Computed values

Crystal	Symmetry	Case	Functional	Work function [eV]
ZnRuO4	P2/c	(010) surface	r2SCAN	6.47
Ni3Ge	P63/mmc	(30-31) surface, no spin	r2SCAN	4.78
Sc6O5N	P4/mmm	(112) face	r2SCAN	2.71
Hf3C2N	I4/mmm	(110) surface	r2SCAN	3.12
RhPdP	F-43m	(100) face	PBEsol	5.06
Ti2W3Re2Os	R-3m	(12-38) surface	r2SCAN	4.12
half-Heusler YNiBi	F-43m	(100) surface, no spin	r2SCAN	3.41
YZrB4	P6/mmm	(11-24) face	r2SCAN	3.35